{"formula": "In₂SeS", "sg": "Pmn2₁", "case": "(1 0 0) face, 4.0 Å thick", "xc": "HSE06@PBE", "calculated smallest direct gap [eV]": 2.044}